DFT-r2SCAN predicts that VMnFeGe in F-43m has a largest atomic moment of 3.18 μB, a magnetisation of 0.91 T and a size of the spin polarisation at Fermi level of 58 %.
In the lab, MnO (Fm-3m) shows an ordered moment of 5 μB (for Mn, neutron diffraction). r2SCAN+U gives MnO in #143 a largest atomic moment of 4.01 μB, a magnetisation of 0.00 T and a lead of parallel spins over the best other order of -131 meV per magnetic atom.
r2SCAN+U predicts that Li₃Cr₂O₅ in #2 has a largest atomic moment of 2.23 μB, a magnetisation of 0.00 T and a lead of parallel spins over the best other order of -11 meV per magnetic atom.
DFT-r2SCAN predicts that GdInO3 in P63/mmc has a largest atomic moment of 6.87 μB, a magnetisation of 0.00 T and a lead of parallel spins over the best other order of -3 meV per magnetic atom.